1. FeRh4AuGa2 [P4/mmm], neutral Au vacancy, 32-atom cell, from the pure elements: DFT-HSE06 (remark: doubtful: it includes the strain energy of another functional's geometry) formation energy 1.1 eV
2. ordered Hf0.625Zr0.375C [P3m1], neutral V_Zr defect (site 2 of 3), 48-atom host supercell, chemical potentials taken from the elemental phases: DFT-HSE06 (remark: doubtful: it includes the strain energy of another functional's geometry) formation energy 8.6 eV
3. KH3Cu2P2O8F2 [C2/m], neutral V_O defect (site 2 of 3), 36-atom host supercell, chemical potentials taken from the elemental phases: DFT-r2SCAN formation energy 4.2 eV
4. Mg14InBi [P4/mmm], neutral Mg_i defect, 32-atom host supercell, chemical potentials taken from the elemental phases: DFT-PBEsol formation energy 1.9 eV
5. Zr2VAl3 [R-3m], neutral vanadium-on-Al antisite, 24-atom host supercell, chemical potentials taken from the elemental phases: DFT-HSE06 (remark: doubtful: it includes the strain energy of another functional's geometry) formation energy 0.9 eV
6. HfNbO4 [P-421m], neutral V_O defect (next to 2 Hf and 1 Nb), 24-atom host supercell, chemical potentials taken from the elemental phases: DFT-HSE06 (remark: doubtful: it includes the strain energy of another functional's geometry) formation energy 5.8 eV
7. Ba2Zn3Ga4Sn [P-4m2], neutral V_Ga defect (site 2 of 3), 30-atom host supercell, chemical potentials taken from the elemental phases: DFT-HSE06 (remark: doubtful: it includes the strain energy of another functional's geometry) formation energy 0.9 eV
8. Ca2HfTaN4 [P2/m], neutral V_Hf defect, 32-atom host supercell, chemical potentials taken from the elemental phases: MACE-MPA-0 (machine-learned potential) formation energy 4.7 eV
9. BaAl4O7 [C2/c], neutral Al vacancy (site 2 of 2), 48-atom cell, from the pure elements: DFT-HSE06 formation energy 13.4 eV
10. LaYAgZn [P4mm], neutral Ag_i defect, 32-atom host supercell, chemical potentials taken from the elemental phases: rev-vdW-DF2 (remark: doubtful: it includes the strain energy of another functional's geometry) formation energy 1.6 eV
11. Mg3Pt3Al2 [P63/mcm], neutral V_Al defect, 32-atom host supercell, chemical potentials taken from the elemental phases: DFT-PBEsol (remark: doubtful) formation energy 2.4 eV
12. ordered Mg0.5Zn0.5Pd [P4/mmm], neutral Pd_Zn defect, 32-atom host supercell, chemical potentials taken from the elemental phases: r2SCAN-L (remark: doubtful: it includes the strain energy of another functional's geometry) formation energy 0.7 eV
13. CuCd2InSe4 [Cm], neutral Cu_Cd defect (site 1 of 2), 32-atom host supercell, chemical potentials taken from the elemental phases: vdW-DF2 (remark: doubtful: it includes the strain energy of another functional's geometry) formation energy 0.2 eV
14. Be12Mo [I4/mmm], neutral V_Be defect (10-fold site), 52-atom simulation cell, Mo-rich chemical potentials: MACE-MPA-0 (machine-learned potential) formation energy 1.3 eV
15. RhCo3Al4 [P4/mmm], neutral H_i defect, 32-atom host supercell, chemical potentials taken from the elemental phases: PET-OMat-S (machine-learned potential) formation energy 0.7 eV
16. HgCr2O4 [I41/amd], neutral H_i defect, 28-atom host supercell, chemical potentials taken from the elemental phases: BEEF-vdW (remark: doubtful: it includes the strain energy of another functional's geometry) formation energy 1.7 eV